Simulation summary

Formula	Symmetry	System	Theory	CBM depth below vacuum [eV]
monoclinic BaAgInP₂	C2/m, #12	(110) surface plane, 8.1 Å film	DFT (r2SCAN)	2.43
monoclinic TaGaOCl₄	C2, #5	2D form, 1 layer	r²SCAN+rVV10	5.01